Computed values

Formula & Symmetry & Theory & Mean electron mass [m_e] \\
\hline
Nb1 O8 Ta1 Y2 & P1 & r²SCAN+D3(BJ)-ATM & 1.56 \\
Ga1 In1 Se2 & R3m & GGA-PBE & 0.08 \\